formula & system & theory & remark & result \\
\hline
Al,F-codoped polar orthorhombic ZrO2 (Pca2₁) with Al on 6.25% of cation sites and F on 3.12% of anion sites & stress-free, one quasi-random Zr30Al2O62F2 cell & r²SCAN & not checked against measurements & calculated band gap (counting any defect levels) 4.5 eV \\
the reaction MoO(OH)* + H* → MoO* + H2O* on Mo/N-terminated β-Mo2N(001) & - & harmonic transition-state theory on optB88-vdW//rev-vdW-DF2 & the same calculation in rev-vdW-DF2 missed its lab check on barriers; the program warned about an electronic state; the saddle is only one stage's, and another may be higher; DFT didn't follow the whole path & log10 of the forward rate constant in s⁻¹ (200 °C, per site at unit coverages) -11.5; log10 of the forward rate constant in s⁻¹ (300 °C, per site at unit coverages) -7.2; log10 of the forward rate constant in s⁻¹ (400 °C, per site at unit coverages) -4.2; log10 of the backward rate constant in s⁻¹ (300 °C, per site at unit coverages) 10.4 \\
interstitial H in amorphous In-Zn oxide (In:Zn = 1:1) & 162-atom sample no. 3, Fermi level at the conduction band minimum, against ½H2 & DD-PBE0 & a learned potential made the glass; the activation energy is too high, to judge by measurements & lowest formation energy plus long-range migration barrier (charge +1) 0.07 eV \\
Si_2O≡Si dangling bond near the interface in Si(001)/SiO2/HfO2 & 0.5 Å into the Si from interface 4, the lower (001) face of Si against SiO2, total charge -1, reaction: Si-H + H in a bond of the channel → bare Si + H2 & r²SCAN & one path at one site in one model; the bonds that change differ from those named; the products have a lower arrangement; the same calculation in HSE06 missed its lab check & energy of the final state relative to the neutral dangling bond alone, H2 in the gas and an electron at the conduction edge of Si 0.09 eV \\
isolated Te⁰–Ir⁰ atom pair & lowest electronic state found & scalar-relativistic r2SCAN & - & highest occupied orbital energy (1.5 Å apart) -4.45 eV; highest occupied orbital energy (1.6 Å apart) -4.44 eV; highest occupied orbital energy (1.8 Å apart) -4.63 eV; highest occupied orbital energy (2 Å apart) -5.36 eV; highest occupied orbital energy (2.2 Å apart) -5.59 eV \\
SiF3 adsorbed on Si-terminated C49-TiSi2(021) (axes a < c < b) & - & r2SCAN+rVV10//rev-vdW-DF2 & the same calculation in rev-vdW-DF2 missed its lab check & formation energy (against HF(g), SiH4(g) and H2(g)) -4.82 eV \\
bare Mo(110) & surface Mo atom (bonded to 10 Mo, and to F of the adsorbate; level with the adsorbate-free surface's top heavy atom; one of 8 alike) beside the adsorbed product of the step WF5* → WF4* + F* (earlier: WF6 dissociates at its bond to F), coverage 0.89 per nm² & r2SCAN ΔSCF on r2SCAN+rVV10 geometries & its lab check passed, but had no case like this; the product may have lower forms & core-level Mo 3d5/2 binding energy (from the Fermi level, calibrated to one measured line) 227.86 eV; core-level Mo 3d5/2 binding-energy shift (relative to the substrate's own line) -0.03 eV; initial-state part of the Mo 3d5/2 shift (relative to the substrate's own line) 0.08 eV; final-state (screening) part of the Mo 3d5/2 shift (relative to the substrate's own line) -0.11 eV \\
3C-SiC & tungsten substituting for carbon, charge +2, W relaxed off the site & r²SCAN & - & displacement of W from the lattice site 0.93 Å \\
Mo2 adsorbed on single-layer 1T-PtSe2 & unreacted with the surface & r2SCAN+rVV10 & this method missed its lab check; rests on an intact structure that is metastable against reacting with the surface & energy of the heaped or upright form less the flat-lying form 0.38 eV \\
(101) face of alpha-cristobalite SiO2 carrying 4.9 hydroxyls per square nanometre as single silanols & C atom (in C8H19HfN2; bonded to 2 H, N and C; one of 3 alike) of the adsorbed product of the step O-Hf(NEt2)3* → O-Hf(NEt2)(NEtCHMe)* + HNEt2 (earlier: Hf(NEt2)4 binds at O-H and loses NEt2 as HNEt2), coverage 0.61 per nm² & r2SCAN+rVV10 & the product may have lower forms & shortest bond length C-H 1.09 Å; longest bond length C-H 1.10 Å; bond length C-N 1.48 Å; bond length C-C 1.52 Å; height above the adsorbate-free surface's top heavy atom 3.0 Å \\
non-crystalline In–Ga–Zn oxide with [In]:[Ga]:[Zn] = 1:3:2 & O atom (bonded to 1 In, 1 Ga and 2 Zn; 2.37 Å from the defect) at an O vacancy holding two H (charge +2; as one H on metal and a hydroxyl; the missing O was bonded to 1 In, 1 Ga and 2 Zn; nearest metals Ga at 1.7 Å, Zn at 2.1 Å, Zn at 2.3 Å, In at 2.8 Å and Ga at 3.5 Å) & LAK on r2SCAN geometries & such values missed their lab check; a learned potential made the glass & quadrupole coupling C_Q of ¹⁷O -1.64 MHz \\
amorphous Si3N4 with 4.3 NH2 and 4.3 NH per nm² & reaction N-H* + MoCl5 → N-MoCl4* + HCl at a full inhibitor layer of 1,2-ethanedithiol (bound by ethanedithiol + NH2* → C2H5S2* + NH3; 3.4 per nm²), less one molecule per cell,, 1.16 nm² cell, gas at 10 Pa & transition-state theory on HSE06-D3(BJ)//r2SCAN+rVV10 & not checked against measurements; an unconfirmed saddle; its edge-sharing tetrahedra may be unusually reactive; one patch of a glass that a learned potential made; the reference layer relaxed to a lower form; the slab has a lower form; with estimated vibrations & log10 of the rate constant of the reaction from the adsorbed state in s⁻¹ (400 °C) 1.6 \\